Simulation summary

adsorbate-free Cu (100) facet, surface Cu atom (bonded to 8 Cu, and to S of the adsorbate; 0.1 Å above the adsorbate-free surface's top heavy atom) beside intact adsorbed H2S, 0.99 nm⁻² coverage
functional: RPBE ΔSCF on r2SCAN+rVV10 geometries
Cu 2p3/2 core-level binding energy (CLBE, Fermi-level reference, aligned to one measured peak): 932.70 eV
binding energy offset of the copper 2p3/2 photoemission peak from the substrate's own peak: -0.11 eV